Computed values

| Crystal | Symmetry | Case | Theory | Result |
|---|---|---|---|---|
| hexagonal ordered ScP0.5As0.5 | P63/mmc | (11-20) slab, d_slab = 9.4 Å | TASK | DOS near EF (about ±0.2 eV) 0.105 states/eV per atom |
| monoclinic intermetallic Pt2Ni5Al7 | P2/m | - | PBEsol | DOS near EF (about ±0.4 eV) 0.399 states/eV per atom |
| C15 EuIr2 | - | - | PBEsol | DOS near EF (about ±0.4 eV) 2.459 states/eV per atom; electron spin polarization in an energy window around EF 73.98 %; largest single-site spin moment (m_max) 6.388 μB |
| luzonite Cu3AsS4 | - | arsenic-site manganese (Mn_As), substituted fraction x = 1/5 | HSE06 | M_tot per cell 2.096 μB; largest single-site spin moment (m_max) 3.862 μB |
| alpha-ZrSi | Pnma | (110) slab, d_slab = 5.0 Å | SG4 | DOS near EF (about ±0.2 eV) 0.549 states/eV per atom |
| tetragonal intermetallic LaYPd6 | P4/mmm | yttrium-site calcium (Ca_Y), substituted fraction x = 1/4 | r²SCAN | lattice parameter a 4.159 Å; lattice parameter c 8.275 Å; doped-site bond distance d_avg, averaged over the 12 nearest neighbours 2.923 Å; volume change per atom 0.068 % |
| tetragonal intermetallic Sr2Au | I4/mcm | neutral gold vacancy defect (v_Au), 24-atom supercell | r²SCAN | DOS near EF (about ±0.4 eV) 0.771 states/eV per atom |
| trigonal ScInCrWO8 | P3m1 | - | SCAN | threshold energy for strong absorption (10 per micrometer) 2.808 eV; 589 nm reflectivity 14.77 %; real part of the complex refractive index at 589 nm 2.248; extinction coefficient k at 589 nm 0.000; real part of the complex refractive index at 193 nm 2.239; extinction coefficient k at 193 nm 1.349 |
| tetragonal Y4AsSe3 | I4/mmm | yttrium-site zirconium (Zr_Y) (next to 2 As and 4 Se), substituted fraction x = 1/16 | SevenNet-0 (machine-learned potential) | substitutional energy 1.53 eV |
| TiRh2Ni | P4/mmm | neutral Ni-on-Ti antisite, 32-atom cell | r²SCAN | DOS near EF (about ±0.4 eV) 0.914 states/eV per atom; electron spin polarization in an energy window around EF -6.78 %; M_tot per cell 9.638 μB; largest single-site spin moment (m_max) 1.055 μB |
| monoclinic HfZr5C3O2 | Cm | - | PBEsol | polycrystalline transverse sound velocity 3.883 km s⁻¹; Debye temperature derived from elastic moduli 541.0 K |
| HfSc7As4 | I-42m | - | PBEsol | bulk elastic modulus 96 GPa |